[PBEsol ΔSCF on r2SCAN+rVV10 geometries] hydroxylated wurtzite ZnO(0001), with 5.6 bridging OH per nm², surface Zn atom (bonded to 3 O, and to Zn of the adsorbate; 1.4 Å below the adsorbate-free surface's top heavy atom) beside intact adsorbed ZnEt2, coverage 0.92 per nm² (remark: its lab check passed, but had no case like this; the slab has an unscreened polarization field; the slab's own field lowers the top's lines by roughly 0.2 eV against the substrate's; its calibration, in a metal, may not carry over; at best metastable, as a reacted form is lower; a bond of the surface opens): Zn 2p3/2 BE (vs. E_vac of the adsorbate-free surface, one-point calibration to experiment) = 1024.58 eV
[PBEsol ΔSCF on r2SCAN+rVV10 geometries] amorphous InGaZnO4 with 6.9 OH per nm², surface Zn atom (bonded to 4 O; 2.6 Å below the adsorbate-free surface's top heavy atom) beside intact adsorbed (3-dimethylaminopropyl)dimethylindium, coverage 0.86 per nm² (remark: its lab check passed, but had no case like this; one small patch, and a learned potential made the glass; the surface is metastable, as it has a lower form; partly dissociated, with a bond stretched by over 18%; its calibration, in a metal, may not carry over; a bond of the surface opens): Zn 2p3/2 BE (vs. E_vac of the adsorbate-free surface, one-point calibration to experiment) = 1025.71 eV
[PBEsol ΔSCF on r2SCAN+rVV10 geometries] uncovered (100) face of Si0.5Ge0.5, reconstructed into asymmetric dimers with primitive (2×2) periodicity, Zn atom (in C2H5Zn; bonded to C, and to Ge of the surface) of reacted ZnEt2 (split into C2H5Zn (on Ge) and C2H5 (on Si)), adsorbate coverage of 0.82 per nm² (remark: its lab check passed, but had no case like this; one random arrangement of the alloy; its calibration, in a metal, may not carry over; other products may be lower): Zn 2p3/2 BE (vs. E_vac of the adsorbate-free surface, one-point calibration to experiment) = 1027.31 eV
[PBEsol ΔSCF on r2SCAN+rVV10 geometries] AlN(10-10) with one NH2 on each surface Al atom and one H on each surface N atom, Zn atom (in C2H5Zn; bonded to C, and to 2 N of the surface) of the adsorbed product of the step N-H* + ZnEt2 → N-ZnEt* + C2H6, adsorbate coverage of 1.08 per nm² (remark: its lab check passed, but had no case like this; its calibration, in a metal, may not carry over; the product may have lower forms): Zn 2p3/2 BE (vs. E_vac of the adsorbate-free surface, one-point calibration to experiment) = 1025.97 eV